{"compound": "Hg2HfF8", "space_group": "I-42m", "method": "hybrid DFT (HSE06)", "calculated min. direct gap [eV]": 4.87}